Li3Ce2ZrSe6 in #12
functional: r2SCAN
mean atoms-in-molecules (AIM) charge on Li: 0.91 e
mean atoms-in-molecules (AIM) charge on Ce: 1.76 e
mean atoms-in-molecules (AIM) charge on Zr: 1.86 e
mean atoms-in-molecules (AIM) charge on Se: -1.35 e

Ti2Mn2Rh2GaAl in P-4m2
functional: r2SCAN
mean atoms-in-molecules (AIM) charge on Ti: 1.32 e
mean atoms-in-molecules (AIM) charge on Mn: 0.06 e
mean atoms-in-molecules (AIM) charge on Rh: -1.92 e
mean atoms-in-molecules (AIM) charge on Ga: -0.17 e
mean atoms-in-molecules (AIM) charge on Al: 1.25 e